tetragonal Ni$_{6}$SiSb [P4/mmm, #123], $\mathrm{Cu_{Si}}$, site fraction 1/4 by r2SCAN → substitution energy 1.7 eV
CsCl-type VTc, $\mathrm{Cd_{Tc}}$, site fraction 1/16 by PBEsol → substitution energy 2.2 eV